Calculated properties

antiperovskite Fe3ZnC by DFT (PBEsol) -> D_calc 7.779 g/cm³, mean nearest-neighbour distance 2.024 angstrom, a 3.739 angstrom, mean distance d_avg of the 12 nearest atoms from the Zn site 2.644 angstrom
WMo2Si6 (space group C222), -1.5% biaxial strain in the (010) plane by DFT (PBEsol) -> a 4.511 angstrom, lattice parameter b 7.989 angstrom, c-axis length 6.482 angstrom, D_calc 7.738 g/cm³, mean nearest-neighbour distance 2.524 angstrom, shortest W–neighbor distance in the first coordination shell 2.539 angstrom
ordered W0.5Mo0.5O3 (space group No. 38), (001) biaxial strain, ε = -1% by r2SCAN meta-GGA -> computed energy gap 2.00 eV
cadmium sulfide (CdS) (space group No. 154), fixed HgS cell by LDA (VWN) -> computed energy gap 0.15 eV; vs experimental value: unstrained CdS (wurtzite, P63mc): band gap = 2.42 eV (at Γ)